Calculated properties

compound & system & functional & remark & result \\
\hline
anatase TiO2 with 1 Lu for Ti and 1 F for O in 16 formula units & lowest arrangement found, stress-free, space group Pm, the ideal anatase cell's axes a ≤ b & PBEsol on r²SCAN+rVV10 geometries & not checked against measurements & a-axis Born effective charge averaged over the O atoms -3.06 e; mean oxygen dynamical effective charge along the b axis -3.24 e; average c-axis Born charge of oxygen -2.81 e; a-axis Born effective charge averaged over the F atoms -3.36 e; mean fluorine dynamical effective charge along the b axis -0.85 e; average c-axis Born charge of fluorine -1.05 e \\
perovskite BaTiO3 with 4 La for Ba and 4 Sc for Ti in 8 formula units & one quasi-random cell, stress-free, space group Cc, pseudocubic axes a ≤ b ≤ c & PBEsol on r²SCAN+rVV10 geometries & not checked against measurements & a-axis Born effective charge averaged over the O atoms -2.87 e; mean oxygen dynamical effective charge along the b axis -2.87 e; average c-axis Born charge of oxygen -2.94 e \\
anatase-phase TiO$_2$/ZrO$_2$ superlattice with (100) interfaces & 2/2 period, free-standing, P2/c, a, b, c of the ideal anatase parent cell & PBEsol on r²SCAN+rVV10 geometries & not checked against measurements & a-axis Born effective charge averaged over the O atoms -3.01 e; mean oxygen dynamical effective charge along the b axis -2.85 e; average c-axis Born charge of oxygen -2.65 e \\